| Compound | Case | Theory | ΔEf of the defect at midgap under optimal growth conditions for its formation [eV] |
|---|---|---|---|
| chalcopyrite MgGeSb2 | substitutional palladium impurity at the germanium site (Pd_Ge) | the study of a defect (r²SCAN+rVV10, against HSE06's band edges) | 2.01 |